Calculated properties

| formula | symmetry | system | functional | mean atomic volume [Å³/atom] |
|---|---|---|---|---|
| Sc2HfIr2 | P-3m1 | +0.75% [11-20] uniaxial strain | PET-MAD-S 1.6 (machine-learned potential) | 20 |
| HfV2C2 | R-3m | - | GGA-PBEsol | 11 |